DFT results

Task: estimate the r2SCAN result for the (110) surface of HfO2 (Pbcn).
Answer: surface energy γ 1.56 J m⁻²

Task: estimate the r2SCAN result for the (121) surface of Ho2Ni3Si5 (Ibam) (no spin).
Answer: surface energy γ 1.65 J m⁻²

Q: What does r2SCAN give for the (10-14) surface of Ti4GeB2N2 (P-6m2)?
A: The surface energy γ is 2.17 J m⁻².

Q: What does r2SCAN give for the (0001) ordered GeSe0.5S0.5 surface (R3m, rhombohedral)?
A: The surface energy γ is 0.05 J m⁻².

Task: estimate the r2SCAN+rVV10 result for the (10-10) CaMgTe2 surface (P-3m1, trigonal).
Answer: surface energy γ 0.62 J m⁻²

Q: What does r2SCAN give for the (103) LiGaAs4 surface (P41, tetragonal) (remark: may be polar)?
A: The surface energy γ is 0.58 J m⁻².

Q: What does r2SCAN give for the (010) HgBe2Te3 surface (Imm2, orthorhombic)?
A: The surface energy γ is 0.27 J m⁻².

Q: What does r2SCAN+rVV10 give for the (211) surface of AuGaTe2 (P42/mbc)?
A: The surface energy γ is 0.41 J m⁻².

Q: What does r2SCAN give for the (110) CdBe3Se4 surface (Pmn21, orthorhombic)?
A: The surface energy γ is 0.38 J m⁻².

Task: estimate the r2SCAN result for the (111) PtBeGe surface (F-43m, cubic).
Answer: surface energy γ 0.85 J m⁻²

Task: estimate the r2SCAN result for the (0001) Pb3Ta4O13 surface (R3m, rhombohedral).
Answer: surface energy γ 0.97 J m⁻²

Task: estimate the r2SCAN+rVV10 result for the (101) surface of Al2CO (I-42d).
Answer: surface energy γ 2.41 J m⁻²

Task: estimate the r2SCAN result for the (101) surface of platinous sulfide (PtS) (P42/mmc, tetragonal).
Answer: surface energy γ 0.93 J m⁻²

Task: estimate the PBEsol result for the (01-11) Hf2O surface (P-3m1, trigonal).
Answer: surface energy γ 1.81 J m⁻²

Q: What does r2SCAN give for the (110) LaBN2 surface (P21, monoclinic)?
A: The surface energy γ is 1.05 J m⁻².

Q: What does r2SCAN give for the (100) LiBa4Ir3N6 surface (Im-3m, cubic)?
A: The surface energy γ is 0.83 J m⁻².

Q: What does r2SCAN give for the (10-11) surface of CdAlGe3Si3AsS (R3m) (remark: may be polar)?
A: The surface energy γ is 1.11 J m⁻².

Q: What does r2SCAN give for the (010) KCdAs surface (Pbca, orthorhombic)?
A: The surface energy γ is 0.30 J m⁻².

Q: What does r2SCAN+rVV10 give for the (0001) surface of KNaCu6S4 (P-3m1) (remark: may be polar)?
A: The surface energy γ is 0.63 J m⁻².

Q: What does r2SCAN+D4 give for the (0001) PtTe surface (R-3m, rhombohedral)?
A: The surface energy γ is 0.29 J m⁻².

Task: estimate the r2SCAN result for the (01-13) NaGa3N3H surface (P3m1, trigonal) (remark: may be polar).
Answer: surface energy γ 1.63 J m⁻²

Q: What does r2SCAN give for the (001) Sc3B4O surface (Imm2, orthorhombic)?
A: The surface energy γ is 0.79 J m⁻².

Q: What does r2SCAN give for the (0001) HfVN3 surface (P63/mmc, hexagonal) (remark: perhaps lowered by a distortion)?
A: The surface energy γ is 1.05 J m⁻².

Q: What does r2SCAN give for the (0001) Rb2Ba2Mg7Ga4F24 surface (P-3m1, trigonal)?
A: The surface energy γ is 0.46 J m⁻².

Q: What does r2SCAN give for the (113) YHfZr4GeNbO16 surface (P-42m, tetragonal)?
A: The surface energy γ is 1.45 J m⁻².

Q: What does r2SCAN+rVV10 give for the (10-17) surface of Y2N (R-3m)?
A: The surface energy γ is 1.32 J m⁻².

Q: What does r2SCAN+rVV10 give for the (311) surface of Ag3SnGe3SiP6 (Fmm2) (remark: may be polar)?
A: The surface energy γ is 1.01 J m⁻².

Task: estimate the LDA result for the (100) PtSbSe surface (P213, cubic).
Answer: surface energy γ 0.61 J m⁻²

Task: estimate the r2SCAN result for the (101) Cu2GaAlSe4 surface (I-4, tetragonal).
Answer: surface energy γ 0.45 J m⁻²

Task: estimate the r2SCAN result for the (20-21) surface of Re2B (P63/mmc).
Answer: surface energy γ 3.39 J m⁻²

Task: estimate the r2SCAN result for the (211) surface of Na2Sr2(SO4)3 (I213).
Answer: surface energy γ 0.42 J m⁻²

Q: What does r2SCAN give for the (112) HfAl2Si surface (I4/mmm, tetragonal)?
A: The surface energy γ is 1.26 J m⁻².